{"formula": "adsorbed CoCl2 on CoAl(110) (mixed Al/Co termination, H precoverage 6.6 nm⁻²)", "case": "A = 0.91 nm²", "xc": "rev-vdW-DF2", "shortest bond from adsorbate Co to surface Co [Å]": 2.26, "shortest bond from adsorbate Co to surface Al [Å]": 2.43, "shortest bond from adsorbate Cl to surface Co [Å]": 2.30, "shortest bond from adsorbate Cl to surface Al [Å]": 2.54, "longest Co-Cl bond length within the adsorbate [Å]": 2.21}